Simulation summary

1. m-hafnium oxide, Ti–N complex (Ti_Hf–N_O), charge +2, at a 3-fold site of O, C1 symmetry, local vibrational mode: the only one, mainly a stretch of O-N: PBEsol at r2SCAN's lattice (remark: its lab check passed, but had no case like this) harmonic vibrational wavenumber 1011 cm⁻¹
2. clean Si(001)-2×1, band of the bend of GeH bonded to three Si (2 modes per cell) at the reacting site after the step PH3(g) → PH2* + H* (at the two atoms of one dimer (bare Si and bare Ge)), 2.4 nm² cell: rev-vdW-DF2 (remark: the product may have lower forms) intensity-weighted average harmonic wavenumber 544 cm⁻¹
3. (101)-oriented alpha-cristobalite SiO2 with 4.9 Q3 Si-OH surface sites per nm², band of the Si-O stretch of OH bonded to Si (mixed with the motion of the slab's own bonds; the lower in wavenumber of 2 such; one mode per cell) at the reacting site after the step O-H* + Hf(MeCp)2Me(OMe) → O-Hf(MeCp)2(OMe)* + CH4, 1.6 nm² cell: r2SCAN+rVV10 (remark: such values missed their lab check in r2SCAN+rVV10; the product may have lower forms) ω_harm 941 cm⁻¹, ω_harm (D in place of H) 938 cm⁻¹
4. 4H-silicon carbide, interstitial Si (Si_i), 4H polytype, charge -2, C1 symmetry, local vibrational mode: the 2nd highest of 4 found about its light atoms, mostly of atoms other than the defect's Si: r2SCAN (remark: further local modes may be missing; may lie within the host's longitudinal optical band) harmonic vibrational wavenumber 968 cm⁻¹, wavenumber ν̃ in the harmonic approximation (Si-30 replacing Si-28 on the defect's Si site) 966 cm⁻¹
5. β-Si3N4(0001) (NH2: 6.0 nm⁻², NH: 6.0 nm⁻²), band of the rock of CH3 bonded to N (mixed with the antisymmetric deformation of CH3 bonded to N; the highest in wavenumber of 4 such; one mode per cell) at the reacting site after the step N-H* + SiMe3(NMe2) → N-SiMe2(NMe2)* + CH4, 1.5 nm² cell: r2SCAN+rVV10 (remark: such values missed their lab check in r2SCAN+rVV10; the product may have lower forms) ω_harm 1289 cm⁻¹